Relaxed structures from a DFT study of these cases:
- the reaction Sc(OCH3)2* + CH3OH(g) → Sc(OCH3)3* + H* (on O) at a top Sc atom (originally bonded to 5 O) on bare bixbyite Sc2O3(111)
- the reaction Sc(OCH3)3* + 3 H* (on O) → Sc vacancy holding 3 H + Sc(OCH3)3(g) at a top Sc atom (originally bonded to 5 O) on bare bixbyite Sc2O3(111)
- the reaction Sc* + 3 CH3OH(g) → Sc vacancy holding 3 H + Sc(OCH3)3(g) at a top Sc atom (originally bonded to 5 O) on bare bixbyite Sc2O3(111)
- the etch reaction 1/2 Sc2O3(s) + 3 CH3OH(g) → Sc(OCH3)3(g) + 1.5 H2O(g) of bulk Sc2O3 (Ia-3)
- a top Sc atom (originally bonded to 5 O) carrying 2 OCH3 (the surface has 2 H on its O atoms) on bare bixbyite Sc2O3(111)
- a top Sc atom (originally bonded to 5 O) carrying 3 OCH3 (the surface has 3 H on its O atoms) on bare bixbyite Sc2O3(111)

They can include metastable forms and reference structures, such as a clean host or a free molecule. Learned potentials proposed many of the starting structures, and made any amorphous part.

A slab (C3H12O75Sc48), relaxed in r2SCAN+rVV10 with the first 34 atoms held:
138
Lattice="13.8763 0 0 6.9381 12.0172 0 0 0 27.5" pbc="T T F"
O 6.898 2.085 6
O 8.621 4.931 6
O 5.295 5.001 6
O 10.243 1.831 6.31
O 3.403 2.231 6.31
O 7.169 7.955 6.31
O 14.059 1.939 6.417
O 8.526 10.889 6.417
O 19.044 11.206 6.417
O 15.714 4.765 6.463
O 10.146 8.044 6.463
O 15.769 11.226 6.463
Sc 6.938 4.006 6.726
Sc 1.949 0.896 6.787
Sc 12.126 1.24 6.786
Sc 6.74 9.881 6.786
Sc 5.207 1.409 6.898
Sc 10.053 3.804 6.898
Sc 5.555 6.804 6.898
Sc 8.414 1.132 7.011
Sc 13.979 3.92 7.026
Sc 3.711 4.165 7.011
Sc 8.689 6.721 7.011
Sc 10.282 9.968 7.026
Sc 17.368 10.146 7.026
O 13.538 6.071 7.293
Sc 15.597 6.64 7.262
Sc 11.828 7.207 7.261
O 15.726 8.689 7.293
O 12.365 9.275 7.293
Sc 14.204 10.188 7.261
O 12.027 3.328 7.557
O 18.856 8.752 7.557
O 10.745 11.954 7.557
O 6.6 0.084 7.742
O 10.517 5.672 7.725
O 3.703 6.259 7.743
O 5.361 3.082 8.002
O 8.525 3.104 8
O 6.911 5.816 7.989
O 12.216 0.867 8.795
O 1.593 1.038 8.776
O 7.016 10.152 8.767
O 14.194 3.929 9.041
O 10.184 9.772 9.026
O 17.272 10.331 9.053
O 8.819 0.701 9.225
O 3.137 4.033 9.212
O 8.846 7.264 9.154
O 15.406 6.796 9.301
O 12.045 7.289 9.281
O 14.162 9.956 9.296
Sc 10.202 11.877 9.548
Sc 12.33 2.875 9.583
Sc 13.558 5.863 9.59
Sc 19.09 9.26 9.592
Sc 15.889 8.856 9.676
Sc 12.167 9.345 9.66
Sc 10.397 6.018 9.755
Sc 17.335 6.022 9.762
Sc 13.877 12.016 9.783
Sc 20.808 12.014 9.759
Sc 7.255 6.138 9.943
Sc 8.437 9.113 9.935
Sc 10.65 0.122 10.045
Sc 8.64 2.653 9.977
Sc 1.742 2.752 9.993
Sc 4.923 3.22 9.959
O 6.612 2.046 10.307
O 8.807 4.732 10.27
O 5.369 5.249 10.276
O 11.961 4.74 10.368
O 17.663 7.997 10.401
O 11.977 11.299 10.383
O 3.548 1.706 10.548
O 10.602 2.208 10.589
O 6.655 8.056 10.551
O 8.614 11.202 10.746
O 13.802 1.875 10.764
O 19.35 10.965 10.826
O 13.891 6.113 11.599
O 12.256 8.9 11.627
O 15.527 9.055 11.663
O 10.325 6.351 11.81
O 8.877 8.794 11.842
O 14.176 11.943 11.833
O 17.092 5.798 11.854
H 6.477 10.244 11.934
O 17.118 11.888 11.976
O 15.732 3.308 12.05
O 8.39 2.828 12.215
O 7.244 5.862 12.191
Sc 6.606 1.829 12.331
O 5.057 3.354 12.298
Sc 8.998 4.812 12.306
Sc 5.219 5.403 12.287
Sc 3.451 1.921 12.542
Sc 12.029 5.364 12.473
Sc 17.108 7.863 12.51
Sc 12.362 10.871 12.546
Sc 10.322 1.946 12.702
Sc 14.084 2.058 12.738
Sc 15.31 5.288 12.691
Sc 7.104 7.885 12.664
Sc 8.799 10.789 12.708
Sc 13.841 8.084 12.835
Sc 10.594 8.159 12.882
O 6.741 10.088 12.887
Sc 15.536 10.867 12.898
O 1.753 0.81 13.128
O 4.998 0.803 13.088
O 12.255 1.293 13.084
O 10.681 3.958 13.106
O 5.165 7.314 13.068
Sc 18.812 11.293 13.17
O 10.571 10.202 13.317
O 13.654 4.073 13.553
O 12.2 7.052 13.583
O 15.523 7.058 13.57
O 13.853 9.958 13.626
O 17.283 9.729 13.683
O 9.079 0.679 14.053
O 8.741 7.61 14.052
H 13.203 4.053 14.405
H 8.709 7.356 14.977
C 17.214 9.357 15.078
O 19.157 11.404 15.052
H 8.081 2.12 15.181
H 16.416 8.623 15.217
C 8.507 1.104 15.269
H 18.168 8.933 15.395
H 7.699 0.434 15.588
H 12.439 1.327 15.715
H 17.021 10.242 15.686
C 12.48 0.281 16.071
H 9.252 1.14 16.073
H 13.476 0.118 16.51
H 11.749 0.188 16.889

A slab (C3H12O75Sc48), relaxed in r2SCAN+rVV10 with the first 34 atoms held:
138
Lattice="13.8763 0 0 6.9381 12.0172 0 0 0 27.5" pbc="T T F"
O 6.898 2.085 6
O 8.621 4.931 6
O 5.295 5.001 6
O 10.243 1.831 6.31
O 3.403 2.231 6.31
O 7.169 7.955 6.31
O 14.059 1.939 6.417
O 8.526 10.889 6.417
O 19.044 11.206 6.417
O 15.714 4.765 6.463
O 10.146 8.044 6.463
O 15.769 11.226 6.463
Sc 6.938 4.006 6.726
Sc 1.949 0.896 6.787
Sc 12.126 1.24 6.786
Sc 6.74 9.881 6.786
Sc 5.207 1.409 6.898
Sc 10.053 3.804 6.898
Sc 5.555 6.804 6.898
Sc 8.414 1.132 7.011
Sc 13.979 3.92 7.026
Sc 3.711 4.165 7.011
Sc 8.689 6.721 7.011
Sc 10.282 9.968 7.026
Sc 17.368 10.146 7.026
O 13.538 6.071 7.293
Sc 15.597 6.64 7.262
Sc 11.828 7.207 7.261
O 15.726 8.689 7.293
O 12.365 9.275 7.293
Sc 14.204 10.188 7.261
O 12.027 3.328 7.557
O 18.856 8.752 7.557
O 10.745 11.954 7.557
O 6.597 0.082 7.744
O 10.51 5.674 7.733
O 3.705 6.256 7.744
O 5.361 3.082 8.001
O 8.529 3.109 8.007
O 6.916 5.828 8.004
O 12.23 0.906 8.771
O 1.61 1.036 8.784
O 7.069 10.115 8.753
O 14.194 3.925 9.046
O 10.178 9.763 9.04
O 17.239 10.325 9.031
O 8.813 0.711 9.212
O 3.136 4.027 9.22
O 8.85 7.268 9.198
O 15.404 6.79 9.298
O 12.037 7.289 9.279
O 14.174 9.964 9.291
Sc 19.079 9.263 9.543
Sc 12.344 2.868 9.575
Sc 13.562 5.861 9.593
Sc 12.181 9.362 9.589
Sc 10.181 11.862 9.567
Sc 15.904 8.84 9.668
Sc 6.953 11.999 9.745
Sc 6.946 0.008 9.777
Sc 10.388 6.004 9.756
Sc 17.348 6.027 9.784
Sc 10.666 0.113 10.03
Sc 8.642 2.639 9.973
Sc 1.742 2.749 10.012
Sc 4.912 3.221 9.955
Sc 7.249 6.158 9.982
Sc 8.429 9.112 10.012
O 6.618 2.06 10.303
O 8.785 4.718 10.296
O 5.39 5.233 10.3
O 11.961 4.742 10.377
O 17.665 7.987 10.378
O 11.988 11.3 10.369
O 6.612 8.073 10.538
O 3.544 1.69 10.56
O 10.614 2.203 10.596
O 19.318 11.033 10.604
O 13.796 1.863 10.783
O 8.6 11.152 10.801
O 13.912 6.104 11.601
O 12.301 8.89 11.552
O 15.555 9.072 11.664
H 19.146 10.167 11.707
O 17.115 5.808 11.85
O 10.313 6.336 11.832
O 17.073 11.842 11.946
O 14.168 11.978 11.856
O 8.792 8.715 11.985
O 15.738 3.284 12.071
Sc 6.568 1.855 12.321
O 8.393 2.78 12.284
O 5.04 3.327 12.31
Sc 8.961 4.797 12.306
Sc 5.236 5.355 12.333
O 7.264 5.95 12.269
Sc 12.042 5.339 12.466
O 18.978 9.554 12.511
Sc 12.378 10.901 12.519
Sc 3.42 1.892 12.556
Sc 17.234 7.952 12.591
Sc 6.72 8.134 12.637
Sc 10.391 1.956 12.681
Sc 15.359 5.295 12.687
Sc 10.763 8.203 12.662
Sc 14.068 2.001 12.759
Sc 13.905 8.053 12.827
Sc 8.819 10.712 12.838
Sc 15.495 10.786 12.825
O 4.99 0.793 13.105
O 10.686 3.954 13.1
O 1.747 0.775 13.166
O 12.261 1.202 13.195
O 5.085 7.1 13.3
O 10.634 10.158 13.288
O 13.65 4.052 13.54
O 12.214 7.071 13.539
O 15.552 7.068 13.569
O 13.816 9.936 13.589
Sc 18.404 11.312 13.585
O 7.447 9.641 13.954
O 16.9 9.702 14.033
O 9.66 0.528 14.211
H 13.216 4.033 14.401
H 6.781 10.074 14.536
O 19.419 11.106 15.24
C 16.536 9.472 15.397
C 9.511 0.981 15.548
H 16.063 8.492 15.485
H 9.873 2.013 15.658
H 15.823 10.227 15.744
H 8.458 0.959 15.854
H 13.046 0.952 15.938
H 17.43 9.515 16.026
H 10.08 0.357 16.246
C 20.055 11.901 16.194
H 7.245 11.648 16.274
H 19.608 11.764 17.187

A slab (C3H12O75Sc48), relaxed in r2SCAN+rVV10 with the first 34 atoms held:
138
Lattice="13.8763 0 0 6.9381 12.0172 0 0 0 27.5" pbc="T T F"
O 6.898 2.085 6
O 8.621 4.931 6
O 5.295 5.001 6
O 10.243 1.831 6.31
O 3.403 2.231 6.31
O 7.169 7.955 6.31
O 14.059 1.939 6.417
O 8.526 10.889 6.417
O 19.044 11.206 6.417
O 15.714 4.765 6.463
O 10.146 8.044 6.463
O 15.769 11.226 6.463
Sc 6.938 4.006 6.726
Sc 1.949 0.896 6.787
Sc 12.126 1.24 6.786
Sc 6.74 9.881 6.786
Sc 5.207 1.409 6.898
Sc 10.053 3.804 6.898
Sc 5.555 6.804 6.898
Sc 8.414 1.132 7.011
Sc 13.979 3.92 7.026
Sc 3.711 4.165 7.011
Sc 8.689 6.721 7.011
Sc 10.282 9.968 7.026
Sc 17.368 10.146 7.026
O 13.538 6.071 7.293
Sc 15.597 6.64 7.262
Sc 11.828 7.207 7.261
O 15.726 8.689 7.293
O 12.365 9.275 7.293
Sc 14.204 10.188 7.261
O 12.027 3.328 7.557
O 18.856 8.752 7.557
O 10.745 11.954 7.557
O 6.597 0.082 7.739
O 10.514 5.673 7.732
O 3.706 6.256 7.741
O 5.368 3.085 7.993
O 8.522 3.101 7.996
O 6.911 5.814 7.988
O 12.219 0.865 8.798
O 1.593 1.032 8.784
O 7.023 10.164 8.775
O 14.201 3.931 9.045
O 10.17 9.783 9.03
O 17.272 10.328 9.054
O 8.816 0.696 9.219
O 3.142 4.023 9.206
O 8.843 7.264 9.153
O 15.411 6.794 9.292
O 12.035 7.295 9.279
O 14.159 9.95 9.297
Sc 10.208 11.878 9.548
Sc 12.327 2.886 9.586
Sc 13.548 5.873 9.598
Sc 19.08 9.257 9.592
Sc 15.887 8.848 9.677
Sc 12.164 9.342 9.663
Sc 13.859 0.014 9.777
Sc 10.407 6.012 9.777
Sc 17.326 6.016 9.765
Sc 13.877 12.008 9.777
Sc 4.94 3.225 9.934
Sc 7.255 6.128 9.941
Sc 8.425 9.094 9.908
Sc 10.643 0.124 10.045
Sc 1.745 2.746 9.996
Sc 8.64 2.651 9.973
O 6.612 2.034 10.304
O 8.803 4.729 10.263
O 5.371 5.241 10.273
O 11.962 4.738 10.375
O 17.661 7.99 10.399
O 11.976 11.295 10.381
O 3.58 1.703 10.537
O 6.649 8.048 10.543
O 10.594 2.204 10.583
O 13.792 1.894 10.778
O 19.351 10.963 10.831
O 8.623 11.267 10.811
O 13.879 6.21 11.565
O 12.231 8.903 11.63
O 15.527 9.048 11.663
O 17.083 5.772 11.844
O 10.311 6.343 11.824
O 8.878 8.787 11.816
O 14.17 11.925 11.827
H 6.446 10.229 11.919
O 17.106 11.873 11.971
O 1.919 3.232 12.052
O 8.376 2.817 12.197
O 7.231 5.856 12.192
Sc 6.632 1.798 12.328
O 5.073 3.341 12.301
Sc 8.999 4.81 12.302
Sc 5.199 5.402 12.284
Sc 3.538 1.992 12.504
Sc 17.078 7.833 12.513
Sc 12.076 5.299 12.553
Sc 12.358 10.855 12.552
Sc 10.294 1.946 12.706
Sc 15.23 5.249 12.671
Sc 7.071 7.864 12.658
Sc 8.79 10.646 12.68
Sc 13.941 2.249 12.759
Sc 13.835 8.059 12.831
Sc 10.617 8.117 12.88
O 6.722 10.054 12.87
Sc 15.531 10.844 12.893
O 4.995 0.793 13.103
O 12.216 1.287 13.081
O 10.63 3.934 13.106
O 5.148 7.298 13.07
Sc 18.802 11.289 13.157
O 13.618 4.112 13.287
O 10.558 10.19 13.34
O 1.725 0.815 13.416
O 15.505 7.032 13.561
O 12.196 7.057 13.598
O 13.844 9.954 13.622
O 17.28 9.721 13.681
O 9.051 0.671 14.049
O 8.707 7.683 14.051
H 1.808 0.7 14.372
H 8.672 7.432 14.977
O 19.237 11.382 15.029
H 7.921 2.075 15.099
C 17.223 9.36 15.078
C 8.44 1.108 15.242
H 16.435 8.616 15.23
H 18.184 8.955 15.397
H 7.695 0.387 15.599
H 12.226 1.31 15.718
H 17.014 10.246 15.681
H 9.174 1.262 16.041
C 12.311 0.269 16.075
H 13.238 0.192 16.665
H 11.478 0.096 16.775

A slab (C3H12O75Sc48), relaxed in r2SCAN+rVV10 with the first 34 atoms held:
138
Lattice="13.8763 0 0 6.9381 12.0172 0 0 0 27.5" pbc="T T F"
O 6.898 2.085 6
O 8.621 4.931 6
O 5.295 5.001 6
O 10.243 1.831 6.31
O 3.403 2.231 6.31
O 7.169 7.955 6.31
O 14.059 1.939 6.417
O 8.526 10.889 6.417
O 19.044 11.206 6.417
O 15.714 4.765 6.463
O 10.146 8.044 6.463
O 15.769 11.226 6.463
Sc 6.938 4.006 6.726
Sc 1.949 0.896 6.787
Sc 12.126 1.24 6.786
Sc 6.74 9.881 6.786
Sc 5.207 1.409 6.898
Sc 10.053 3.804 6.898
Sc 5.555 6.804 6.898
Sc 8.414 1.132 7.011
Sc 13.979 3.92 7.026
Sc 3.711 4.165 7.011
Sc 8.689 6.721 7.011
Sc 10.282 9.968 7.026
Sc 17.368 10.146 7.026
O 13.538 6.071 7.293
Sc 15.597 6.64 7.262
Sc 11.828 7.207 7.261
O 15.726 8.689 7.293
O 12.365 9.275 7.293
Sc 14.204 10.188 7.261
O 12.027 3.328 7.557
O 18.856 8.752 7.557
O 10.745 11.954 7.557
O 6.597 0.079 7.741
O 10.504 5.675 7.743
O 3.711 6.258 7.75
O 5.365 3.083 7.996
O 8.527 3.112 8.009
O 6.911 5.826 8.005
O 12.232 0.897 8.779
O 1.603 1.022 8.784
O 7.057 10.122 8.761
O 14.199 3.933 9.044
O 10.174 9.761 9.037
O 17.245 10.326 9.028
O 8.813 0.711 9.207
O 3.145 4.029 9.209
O 8.844 7.27 9.198
O 15.413 6.786 9.291
O 12.026 7.294 9.277
O 14.176 9.96 9.29
Sc 19.074 9.27 9.541
Sc 12.35 2.878 9.587
Sc 13.548 5.869 9.601
Sc 15.898 8.838 9.643
Sc 12.179 9.36 9.59
Sc 10.181 11.863 9.562
Sc 0.007 -0.001 9.781
Sc 6.947 0.005 9.774
Sc 10.395 6.002 9.784
Sc 17.342 6.019 9.786
Sc 4.911 3.204 9.941
Sc 10.663 0.116 10.026
Sc 8.64 2.643 9.978
Sc 1.746 2.748 10.003
Sc 7.25 6.154 9.965
Sc 8.429 9.122 9.989
O 6.615 2.052 10.295
O 8.761 4.725 10.311
O 5.393 5.216 10.314
O 11.96 4.741 10.387
O 17.653 7.989 10.369
O 11.99 11.296 10.361
O 3.56 1.678 10.539
O 6.609 8.067 10.531
O 10.606 2.201 10.597
O 19.319 11.017 10.654
O 13.801 1.885 10.78
O 8.606 11.151 10.805
O 13.903 6.207 11.565
O 12.284 8.895 11.552
O 15.555 9.069 11.659
H 19.157 10.048 11.713
O 10.284 6.339 11.846
O 17.168 5.861 11.888
O 17.048 11.812 11.922
O 14.164 11.972 11.85
O 1.963 3.311 12.008
O 8.755 8.715 11.983
Sc 6.569 1.841 12.313
O 8.372 2.782 12.277
O 5.058 3.336 12.311
Sc 8.956 4.813 12.323
Sc 5.207 5.296 12.325
O 7.21 6 12.312
Sc 3.396 1.881 12.546
Sc 17.109 7.966 12.533
O 18.988 9.421 12.502
Sc 12.363 10.9 12.516
Sc 12.107 5.266 12.554
Sc 6.843 8.145 12.586
Sc 10.38 1.966 12.682
Sc 15.261 5.243 12.67
Sc 10.764 8.182 12.663
Sc 14.018 2.139 12.779
Sc 13.874 8.04 12.825
Sc 8.811 10.77 12.847
Sc 15.479 10.803 12.85
O 4.989 0.797 13.101
O 10.626 3.945 13.102
O 1.739 0.818 13.165
O 12.238 1.187 13.15
O 13.65 4.088 13.267
O 10.612 10.162 13.271
O 15.534 7.065 13.548
Sc 18.423 11.301 13.485
O 5.066 7.041 13.597
O 12.203 7.081 13.551
O 13.804 9.944 13.586
O 7.444 9.659 13.944
O 16.905 9.669 14
O 9.647 0.484 14.182
H 4.988 7.201 14.541
H 6.752 10.09 14.505
O 19.386 11.057 15.177
C 16.542 9.46 15.367
C 9.518 0.919 15.528
H 16.113 8.461 15.481
H 9.905 1.941 15.65
H 15.786 10.184 15.69
H 8.467 0.915 15.841
H 12.906 0.919 15.916
H 17.426 9.575 16.001
C 19.982 11.87 16.146
H 10.079 0.273 16.21
H 7.185 11.68 16.212
H 19.553 11.681 17.139

A slab (C3H12O75Sc48), relaxed in r2SCAN+rVV10 with the first 34 atoms held:
138
Lattice="13.8763 0 0 6.9381 12.0172 0 0 0 27.5" pbc="T T F"
O 6.898 2.085 6
O 8.621 4.931 6
O 5.295 5.001 6
O 10.243 1.831 6.31
O 3.403 2.231 6.31
O 7.169 7.955 6.31
O 14.059 1.939 6.417
O 8.526 10.889 6.417
O 19.044 11.206 6.417
O 15.714 4.765 6.463
O 10.146 8.044 6.463
O 15.769 11.226 6.463
Sc 6.938 4.006 6.726
Sc 1.949 0.896 6.787
Sc 12.126 1.24 6.786
Sc 6.74 9.881 6.786
Sc 5.207 1.409 6.898
Sc 10.053 3.804 6.898
Sc 5.555 6.804 6.898
Sc 8.414 1.132 7.011
Sc 13.979 3.92 7.026
Sc 3.711 4.165 7.011
Sc 8.689 6.721 7.011
Sc 10.282 9.968 7.026
Sc 17.368 10.146 7.026
O 13.538 6.071 7.293
Sc 15.597 6.64 7.262
Sc 11.828 7.207 7.261
O 15.726 8.689 7.293
O 12.365 9.275 7.293
Sc 14.204 10.188 7.261
O 12.027 3.328 7.557
O 18.856 8.752 7.557
O 10.745 11.954 7.557
O 6.601 0.078 7.739
O 10.508 5.674 7.741
O 3.705 6.271 7.732
O 5.372 3.081 7.99
O 8.523 3.111 7.996
O 6.918 5.822 7.991
O 12.203 0.853 8.788
O 1.568 1.003 8.767
O 7.006 10.148 8.782
O 14.18 3.919 9.042
O 10.182 9.777 9.041
O 17.285 10.333 9.05
O 8.815 0.711 9.192
O 3.147 4.035 9.161
O 8.849 7.274 9.188
O 15.411 6.808 9.297
O 12.056 7.287 9.294
O 14.167 9.953 9.3
Sc 12.332 2.9 9.588
Sc 19.094 9.221 9.57
Sc 10.22 11.909 9.574
Sc 13.581 5.867 9.678
Sc 15.889 8.846 9.664
Sc 12.16 9.337 9.672
Sc 0.021 0.007 9.752
Sc 10.419 6.024 9.783
Sc 17.327 6.009 9.76
Sc 13.866 12.007 9.773
Sc 10.612 0.163 9.944
Sc 1.771 2.747 9.924
Sc 7.248 6.132 9.948
Sc 8.612 2.678 9.956
Sc 4.918 3.21 9.96
Sc 8.433 9.127 9.967
O 6.628 2.029 10.262
O 8.807 4.734 10.289
O 5.358 5.27 10.275
O 11.975 4.731 10.405
O 17.665 8.001 10.38
O 11.992 11.299 10.396
O 3.559 1.728 10.548
O 10.575 2.21 10.595
O 6.65 8.052 10.566
O 13.704 1.819 10.794
O 8.615 11.228 10.756
O 19.36 10.939 10.861
O 13.921 6.168 11.649
O 12.229 8.907 11.644
O 15.561 9.075 11.67
O 15.698 3.321 11.825
O 17.087 5.813 11.825
O 10.334 6.345 11.834
O 14.195 11.943 11.833
O 8.801 8.856 11.91
O 17.143 11.908 11.911
O 8.365 2.818 12.223
O 5.149 3.357 12.174
O 7.226 5.856 12.202
Sc 6.554 1.832 12.29
Sc 9.022 4.858 12.319
Sc 5.167 5.386 12.304
Sc 17.085 7.802 12.488
Sc 12.164 5.283 12.577
Sc 12.342 10.887 12.562
Sc 10.167 1.977 12.665
Sc 3.431 2.142 12.697
Sc 14.176 2.245 12.692
Sc 7.106 7.849 12.656
Sc 8.818 10.874 12.724
Sc 18.814 11.148 12.714
Sc 13.848 8.014 12.838
Sc 15.39 5.142 12.898
Sc 10.607 8.141 12.881
Sc 15.497 10.827 12.867
O 4.967 0.845 13.082
O 10.653 3.877 13.108
O 5.162 7.342 13.082
O 1.762 0.893 13.165
O 10.56 10.217 13.339
O 12.279 1.106 13.4
O 13.653 4.057 13.358
O 6.812 10.17 13.449
O 12.199 7.061 13.615
O 15.557 7.079 13.604
O 17.444 9.797 13.599
O 13.862 9.962 13.619
O 2.96 3.845 14.026
O 8.756 7.497 14.044
O 9.177 0.612 14.084
C 12.344 1.406 14.806
H 8.785 0.853 14.928
H 8.762 7.14 14.935
C 6.972 10.163 14.872
H 12.058 2.449 14.97
H 3.122 3.888 14.971
C 17.492 9.5 15
H 13.364 1.26 15.184
H 18.267 8.755 15.199
H 7.986 10.472 15.168
H 16.53 9.091 15.324
H 6.809 9.162 15.284
H 11.667 0.758 15.376
H 6.274 10.851 15.361
H 17.695 10.408 15.582

A slab (C3H12O75Sc48), relaxed in r2SCAN+rVV10 with the first 34 atoms held:
138
Lattice="13.8763 0 0 6.9381 12.0172 0 0 0 27.5" pbc="T T F"
O 6.898 2.085 6
O 8.621 4.931 6
O 5.295 5.001 6
O 10.243 1.831 6.31
O 3.403 2.231 6.31
O 7.169 7.955 6.31
O 14.059 1.939 6.417
O 8.526 10.889 6.417
O 19.044 11.206 6.417
O 15.714 4.765 6.463
O 10.146 8.044 6.463
O 15.769 11.226 6.463
Sc 6.938 4.006 6.726
Sc 1.949 0.896 6.787
Sc 12.126 1.24 6.786
Sc 6.74 9.881 6.786
Sc 5.207 1.409 6.898
Sc 10.053 3.804 6.898
Sc 5.555 6.804 6.898
Sc 8.414 1.132 7.011
Sc 13.979 3.92 7.026
Sc 3.711 4.165 7.011
Sc 8.689 6.721 7.011
Sc 10.282 9.968 7.026
Sc 17.368 10.146 7.026
O 13.538 6.071 7.293
Sc 15.597 6.64 7.262
Sc 11.828 7.207 7.261
O 15.726 8.689 7.293
O 12.365 9.275 7.293
Sc 14.204 10.188 7.261
O 12.027 3.328 7.557
O 18.856 8.752 7.557
O 10.745 11.954 7.557
O 6.602 0.079 7.743
O 10.519 5.67 7.721
O 3.701 6.271 7.736
O 5.367 3.078 7.989
O 8.528 3.123 8.012
O 6.913 5.813 7.979
O 12.196 0.851 8.791
O 1.562 0.992 8.763
O 7.012 10.142 8.782
O 14.187 3.916 9.036
O 10.176 9.772 9.04
O 17.285 10.332 9.056
O 8.81 0.73 9.205
O 3.127 4.024 9.155
O 8.853 7.263 9.183
O 15.409 6.819 9.295
O 12.072 7.283 9.287
O 14.175 9.959 9.304
Sc 12.334 2.895 9.585
Sc 19.118 9.218 9.568
Sc 10.216 11.893 9.572
Sc 13.585 5.872 9.669
Sc 17.31 5.994 9.747
Sc 15.886 8.856 9.662
Sc 12.157 9.337 9.66
Sc 6.955 12.01 9.749
Sc 6.933 0.008 9.778
Sc 10.41 5.988 9.768
Sc 1.763 2.726 9.905
Sc 7.236 6.104 9.945
Sc 10.594 0.177 9.951
Sc 8.617 2.744 10.002
Sc 4.908 3.196 9.954
Sc 8.424 9.105 9.98
O 5.302 5.249 10.249
O 6.633 2.045 10.276
O 8.823 4.772 10.342
O 12.022 4.723 10.407
O 17.678 8.004 10.39
O 11.986 11.301 10.397
O 3.545 1.716 10.547
O 6.655 8.031 10.542
O 10.576 2.23 10.613
O 13.709 1.809 10.788
O 8.613 11.223 10.758
O 19.368 10.934 10.868
O 12.261 8.92 11.623
O 13.987 6.178 11.677
O 15.572 9.037 11.693
O 15.693 3.309 11.816
O 17.032 5.864 11.838
O 10.462 6.372 11.757
O 14.188 11.943 11.842
O 8.761 8.87 11.943
O 17.139 11.911 11.917
O 7.113 5.78 12.085
O 5.116 3.337 12.166
Sc 6.564 1.845 12.301
O 8.344 2.848 12.28
Sc 5.139 5.357 12.289
Sc 17.189 7.835 12.415
Sc 9.039 5.113 12.519
Sc 12.175 5.28 12.564
Sc 12.31 10.875 12.571
Sc 3.438 2.111 12.686
Sc 10.136 2.05 12.677
Sc 14.159 2.199 12.689
Sc 7.19 7.721 12.695
Sc 13.731 8.067 12.749
Sc 8.809 10.864 12.727
Sc 18.822 11.166 12.712
Sc 15.376 5.034 12.84
Sc 15.495 10.84 12.865
Sc 10.457 8.017 12.977
O 4.958 0.834 13.091
O 10.654 3.943 13.126
O 5.155 7.315 13.095
O 1.76 0.891 13.168
O 12.286 1.123 13.397
O 13.666 4.025 13.354
O 10.537 10.169 13.357
O 6.814 10.227 13.501
O 12.214 7.055 13.616
O 17.462 9.78 13.586
O 13.857 9.951 13.619
O 8.81 6.927 13.691
O 15.571 7.078 13.777
O 2.965 3.859 14.016
O 9.19 0.596 14.095
H 15.604 7.205 14.728
C 12.361 1.368 14.812
H 8.78 0.841 14.93
C 7.096 10.12 14.897
H 12.078 2.404 15.02
H 3.113 3.872 14.963
C 17.607 9.548 14.985
H 8.129 10.43 15.132
H 13.382 1.201 15.18
H 18.294 8.715 15.163
H 6.989 9.086 15.252
H 11.682 0.704 15.359
H 16.633 9.317 15.432
H 17.985 10.442 15.497
H 6.438 10.753 15.501
